Simulation summary

NaNiZr2F11 [C2/m] by r2SCAN+U -> formation energy -3.59 eV per atom
Cu<sub>2</sub>HgSiTeS<sub>3</sub> [Cm, monoclinic] by DFT-r2SCAN -> formation energy -0.38 eV per atom
MoO<sub>2</sub>F<sub>2</sub> [Cmcm, orthorhombic] by r2SCAN+rVV10 -> formation energy -2.45 eV per atom; vs experiment: MoO2F2 (phase not stated): formation enthalpy -1200 kJ/mol (298 K)
Cu<sub>3</sub>MoO<sub>3</sub>F<sub>3</sub> [R3, rhombohedral] by DFT-r2SCAN -> formation energy -1.58 eV per atom
SrRuIrO<sub>6</sub> [P312, trigonal] by DFT-r2SCAN -> formation energy -1.53 eV per atom
SrTe<sub>3</sub>O<sub>8</sub> [P4<sub>2</sub>/m, tetragonal] by DFT-r2SCAN -> formation energy -1.53 eV per atom
Zr<sub>2</sub>SeS<sub>3</sub> [C2/m, monoclinic] by r2SCAN+rVV10 -> formation energy -1.73 eV per atom
Nb3Se2 [I4/mmm] by r2SCAN+rVV10 -> formation energy -0.72 eV per atom
HPC-Bi<sub>2</sub>O<sub>3</sub> by DFT-r2SCAN -> formation energy -1.23 eV per atom; vs experiment: Bi2O3 (P21/c): formation enthalpy -573.9 kJ/mol
YCr(BO<sub>3</sub>)<sub>2</sub> [R-3, rhombohedral] by r2SCAN+U -> formation energy -2.99 eV per atom
laurionite-type Sr(OH)I by DFT-r2SCAN -> formation energy -2.04 eV per atom
Sc<sub>3</sub>Ga<sub>5</sub>O<sub>12</sub> [Ia-3d, cubic] by DFT-r2SCAN -> formation energy -2.70 eV per atom